Computed values

[r²SCAN] amorphous InGaZnO4, Ga atom (bonded to 4 O; 3.65 Å from the defect) at an O vacancy holding one H (charge -1; as H on metal; the missing O was bonded to 2 In and 1 Ga; nearest metals In at 1.9 Å, In at 2.5 Å, Ga at 3.1 Å, Ga at 3.7 Å and Ga at 3.8 Å) (remark: such values missed their lab check; a learned potential made the glass; it may ionize in a larger cell; metals trap two of the electrons, and in HSE06 such forms are almost never as stable as charge +1): gallium-71 quadrupolar coupling C_Q = -14.7 MHz, electric-field-gradient (EFG) asymmetry η = 0.63